| formula | space group | case | functional | remark | result |
|---|---|---|---|---|---|
| H2PO2⁻ in water | - | singlet; ligand, in any protonation state: hypophosphite | B3LYP-D4/C-PCM with no outer waters | - | ZPE 67.7 kJ/mol |
| clean (110) facet of W | - | HfCl4 adsorbed on a full inhibitor layer of butylphosphonic acid (bound by BuPO3H2 → PC4H10O3* + ½ H2; 5.4 per nm²), less one molecule per cell,, 1.48 nm² cell, gas at 10 Pa | transition-state theory on optB88-vdW//r2SCAN+rVV10 | not checked against measurements; the adsorbed precursor has a lower state, perhaps behind a barrier; the reference layer relaxed to a lower form; with estimated vibrations | base-10 logarithm of the equilibrium fractional coverage of the intact adsorbate at 250 °C, without reactions -7.2 |
| gaseous MoCl(CO)2 | - | name: dicarbonylchloromolybdenum | binary-encounter-Bethe (BEB) theory on Hartree-Fock orbitals with an ωB97M-V threshold | not checked against measurements; Hartree-Fock's electronic state may differ from DFT's; a ground state's spin is unsure | electron-impact TICS at 10 eV 0.143 Å²; electron-impact TICS at 12 eV 0.564 Å²; electron-impact TICS at 15 eV 1.97 Å²; electron-impact TICS at 20 eV 4.38 Å²; electron-impact TICS at 30 eV 8.31 Å²; electron-impact TICS at 50 eV 11.7 Å² |
| Nb-doped Mo(110) (one substitutional Nb in the topmost layer) | - | - | rev-vdW-DF2 | this method missed its lab check on pure metals | reaction energy ΔE for host + Nb(s) → Nb-substituted host + Mo(s) -0.54 eV; segregation energy relative to the equivalent site 4.4 Å below the surface (negative if this site is favored) -0.14 eV |
| Tl-doped InGaZnO4 (R3m, 11.1% of In sites substituted, 1.4×10²¹ cm⁻³) | - | crystal with Ga and Zn in separate layers, periodic array of neutral dopants, at the undoped r2SCAN lattice, no spin-orbit coupling | TASK on r2SCAN geometries | not checked against measurements | number of free carriers per dopant atom in the host bands 0.00 |
| surface of dried amorphous SiO2, with exposed Si atoms under strain and 1.4 free OH per square nanometre | - | surface Si atom (bonded to 3 O, and to I of the adsorbate; 1.6 Å below the adsorbate-free surface's top heavy atom) beside reacted HfI4 (inserted into a surface Si-O bond), coverage 0.69 per nm² | r2SCAN ΔSCF on r2SCAN+rVV10 geometries | its lab check passed, but had no case like this; one small patch, and a learned potential made the glass; the surface is metastable, as it has a lower form; other products may be lower | E_B(Si 2p3/2) (adsorbate-free surface E_vac = 0, calibrated to one experimental line) 109.16 eV; Si 2p3/2 binding energy shift relative to the substrate peak 0.35 eV; ΔBE_initial(Si 2p3/2) vs. substrate peak 1.00 eV; relaxation contribution to the Si 2p3/2 chemical shift with respect to the substrate peak -0.65 eV |
| gaseous GeHEt | - | name: ethylhydridogermanium | ωB97M-V without VV10//ωB97X-D3(BJ) | not checked against measurements | orientationally averaged static electronic polarizability 9.37 Å^3 |
| hafnium(III) nitride | #225 | diffusion of interstitial Pt | r²SCAN | - | q_Bader(Pt) at the transition state -0.38 e; μ(Pt) at the transition state 0.0 Bohr magnetons; relaxation volume ΔV_rel at the transition state 29.7 Å^3; closest Pt-N contact in the saddle-point configuration 2.13 Å; closest Pt-Hf contact in the saddle-point configuration 2.32 Å |
| inward hopping of H atoms at the stepped (211) facet of Ir | - | the most weakly bound atom of an adsorbed layer of 9.6 H atoms/nm² (7 per cell), with the others left on the surface, from its most stable site on the surface to that up to 2.15 Å deep | RPBE on rescaled rev-vdW-DF2 geometries | not checked against measurements | overall energy barrier without zero-point correction 1.31 eV |
| zinc-blende GaP | F-43m | interstitial Cr | r²SCAN | - | chromium Bader net charge at a total defect charge of +2 0.94 e; chromium Bader net charge at a total defect charge of +1 0.83 e; chromium Bader net charge at a total defect charge of 0 0.74 e; chromium Bader net charge at a total defect charge of -1 0.65 e |
| TiSi2O6 (amorphous) | - | reaction Ti-O + H2O → Ti-OH + H-O of one molecule with one Ti-O bond, at one 2.18 Å bond picked for a low transition state and for a low product, with the attacked Ti bonded to 6 O, and the leaving O to 3 Ti at angles of 92° and 98° to the bond | PBE0-D3(BJ) on r2SCAN+rVV10 geometries | a learned potential made the glass | calculated zone-centre energy gap of the cell prior to the molecule's arrival 5.79 eV; calculated E_g(Γ) of the cell in the reactant complex 5.60 eV; calculated Γ-point band gap of the cell at the transition state 5.97 eV; calculated HOMO–LUMO gap of the product cell at Γ 5.89 eV |
| bare Ru(0001) | - | reaction HfCpCl3 → C5H4Cl3Hf* + H* (by C-H scission; HfCpCl3 = trichloro(cyclopentadienyl)hafnium) at a full inhibitor layer of (dimethylamino)trimethylsilane (bound by SiMe3(NMe2) → SiC5H14N* + ½ H2; 1.9 per nm²), 1.57 nm² cell | r2SCAN+rVV10 | not checked against measurements; the inhibitors move aside, over an unknown barrier | adsorbed-product state energy with respect to the isolated reactants -1.30 eV |
| decomposition of adsorbed MoOBr4 to adsorbed MoBr4 and adsorbed O on the silicon-terminated (10-11) face of hexagonal MoSi2 | - | - | RPBE//rev-vdW-DF2 | this method puts whole depositions too far uphill; the surface itself rearranges | reaction energy at infinite separation of the adsorbed species -0.59 eV |
| dissociation of adsorbed SiBr3Cl into SiBr2Cl* and Br* on Si-terminated C54 TiSi2(111) | - | - | r2SCAN+rVV10//rev-vdW-DF2 | not checked against measurements | reaction energy at infinite separation of the adsorbed species -0.89 eV |
| amorphous Ga-Zn-O with Ga:Zn = 1:2 | - | Zn atom (with a share of the trapped electrons; neighbours O at 1.98, 2.00 and 2.07 Å; nearest metal Ga at 2.35 Å; 5.37 Å from the defect) at an O vacancy holding one H (charge -1; as H on metal; the missing O was bonded to 2 Ga and 1 Zn; nearest metals Zn at 1.6 Å, Ga at 1.8 Å, Zn at 3.0 Å, Ga at 3.2 Å and Zn at 3.3 Å) | r²SCAN | not checked against measurements; a learned potential made the glass; metals trap two of the electrons, and in HSE06 such forms are almost never as stable as charge +1; without the cell's charged background, about 0.2 eV higher per unit of positive charge; with the core hole its sign may differ | Zn 1s binding energy shift without final-state effects, relative to the Zn average in the defect-free film 0.55 eV; change in the atom's initial-state Zn 1s binding energy on introducing the defect 0.34 eV |
| gaseous InBr3(NCMe) | - | NCMe: acetonitrile | PBE0-D3(BJ) | - | dipole moment 9.12 D; HOMO energy, E_HOMO -7.83 eV; calculated H-L gap 6.14 eV; zero-point vibrational energy 128.4 kJ/mol; entropy at 298 K and standard pressure 476 J/(mol K); harmonic ν̃ of the most intense IR band 2435 1/cm |
| YPd2O4 | I41/a | r2SCAN structure | HSE06 | - | a-axis ρ₀λ figure of merit in the constant-mean-free-path approximation 18.9 ×10⁻¹⁶ Ω m²; product of bulk resistivity and electron mean free path for current along c, with constant mean free path 4340 ×10⁻¹⁶ Ω m²; resistivity scaling figure of merit ρλ (constant-λ approximation, from orientation-averaged σ) 28.3 ×10⁻¹⁶ Ω m² |
| the aqueous cleavage of the Si-O bond of Si(OSiH3)(OH)2-OSiH3 (a cluster model of SiO2) by OH⁻ | - | 3 further explicit waters, etchant at 1 mol/L, associative path | ωB97M-V/C-PCM//B3LYP-D4 | this method missed its lab check | activation free energy at 25 °C (largest rise from the reactants or any earlier minimum) 51.9 kJ/mol; log10 of the per-bond transition state theory rate in s⁻¹ at 25 °C in 1 M etchant 3.7 |
| gaseous Te2⁺ | - | doublet, cation of: ditellurium | ωB97X-D3(BJ) | - | zero-point energy correction 0.017 eV; vibrational constant ω_e 267 1/cm |
| hydroxylated monoclinic HfO2(-111) surface (2.3 terminal OH/nm², 2.3 bridging OH/nm²) | - | C atom (bonded to H, C and N; 2.6 Å above the adsorbate-free surface's top heavy atom) of intact adsorbed imidazole, coverage 0.76 per nm² | r2SCAN+rVV10 | - | interatomic distance between bonded C and H atoms 1.08 Å; C-C bond distance 1.36 Å; interatomic distance between bonded C and N atoms 1.38 Å |
| (001)Si/SiO2 structure | - | Si atom (bonded to 1 N at 1.83 Å and 3 Si at 2.36 to 2.45 Å; bonded to the added N; 1.9 Å into the Si from the interface) at a Si dangling bond (backed by three Si, a model of the Pb1 centre) with N in place of the Si (charge 0; 1.2 Å into the Si from the interface) in a stack | HSE06 ΔSCF | atoms' shifts narrowly missed their lab check; one small model of the interface; the frozen core made Si's shifts 12% too large in test molecules | Si 2p CLS vs. the same atom with the defect absent 0.99 eV |
| amorphous In-Ga-Zn oxide (In:Ga:Zn = 5:1:3) | - | Zn atom (bonded to 4 O; 3.83 Å from the defect) at an O vacancy (charge +2; the missing O was bonded to 2 In and 2 Zn; nearest metals Zn at 2.3 Å, In at 2.6 Å, Zn at 2.8 Å, In at 2.8 Å and Ga at 3.1 Å) | HSE06 on r2SCAN geometries | such values missed their lab check; a learned potential made the glass; includes a lasting rearrangement of the glass | ⁶⁷Zn quadrupole coupling constant (C_Q) -31.0 MHz |
| monoclinic zirconium(IV) oxide | #14 | Cr atom occupying a Zr lattice site (Cr(Zr)), net spin 0 μB at charge +2 and 1 μB at charge +1 | HSE06 | the same atoms are lower as another defect; the spin is unsure; a lower electronic state was found; the host also self-traps holes; such energies were too low in their lab check | vertical valence-band-to-defect transition energy, initial charge +2 1.72 eV |
| reaction of Ti(N(CH3)2)2Cl2* with Al(C2H5)2* to form Ti(N(CH3)2)2Cl* and Al(C2H5)2Cl* on Al-terminated Al3Ti(110) | - | - | RPBE//rev-vdW-DF2 | this method puts whole depositions too far uphill | reaction energy at infinite separation of the adsorbed species -0.07 eV |